{"formula": "tetragonal rutile SnO2", "case": "substitutional Ni on the Sn site (Ni_Sn), charge +1, spin 1/2, about C2v symmetry, nucleus: Sn with 6 O at 2.05 to 2.11 Å, 4.13 Å from the atom with the most spin, mean of 4 alike", "xc": "hybrid DFT (HSE06)", "remark": "the isotropic part lacks core polarization", "isotropic ¹¹⁹Sn hyperfine coupling a [MHz]": 10.5, "axial ¹¹⁹Sn hyperfine coupling b (A∥ = a + 2b) [MHz]": -0.36}